First-principles data

* ordered Si0.5Sn0.5 [P-6m2], biaxially strained by -1.6% in the (0001) plane: PBE+D3(BJ) strain energy per atom 6.496 meV per atom, average in-plane stress (σ_xx + σ_yy)/2 (tensile > 0) -2.454 GPa
* ordered Mg0.75Zn0.25O [P4/mmm], biaxially strained by -1.6% in the (001) plane: PW91 cell volume per atom 9.7 Å³ per atom
* GaScN2 [P3m1]: GGA-PBEsol (remark: without LO-TO splitting) highest phonon wavenumber at q = 0 (without LO–TO splitting) 675 cm-1
* body-centered cubic titanium: PET-OMat-S (machine-learned potential) E − E_hcp 101.4 meV per atom